When YNiGa₂ (001) (Cmcm) (6.6 Å slab) is calculated with PET-OMat-S (machine-learned potential), the surface energy σ is 1.32 J/m2.